Computed values

[DFT-r2SCAN] Ca2Pt4SnGe3 (space group P-4m2) (remark: metallic, and in good metals electrons carry most of the heat): bulk over shear modulus = 5.03, longitudinal sound speed = 3.76 km/s, transverse sound speed = 1.49 km/s, mean sound speed = 1.69 km/s, Debye temperature = 187 K, minimum lattice thermal conductivity = 0.52 W/(m K)